First-principles data

DFT (r2SCAN) predicts that alpha-Na2PtO3 has a calculated band gap of 1.91 eV.